Formula  Space group  Method  Plasma frequency [eV]  Rms Fermi velocity [×10⁵ m/s]  Resistivity times mean free path [×10⁻¹⁶ Ω m²]  Lowest plasma frequency [eV]  Highest plasma frequency [eV]  Resistivity times mean free path along best axis [×10⁻¹⁶ Ω m²]
rhombohedral Al4NiPtRu2  R-3m, rhombohedral  r²SCAN  4.40  4.94  16.3  4.03  4.58  15.5